[PBEsol] OZn (space group P63mc), wurtzite structure, in uniaxial strain normal to (0001), lateral lattice held (remark: not checked against measurements): ideal strength with lateral strains fixed at zero (first peak in true stress) = 22.9 GPa, nominal tensile strain at the stress maximum = 13.4 %
[HSE06 on r2SCAN geometries] GeTe (space group R3m), polar rhombohedral structure, in uniaxial strain normal to (10-10), lateral lattice held (remark: not checked against measurements; a rough estimate, from a coarse k-mesh; the functionals may not fail in the same way): ideal strength under uniaxial strain (estimated at the r2SCAN peak strain) = 2.62 GPa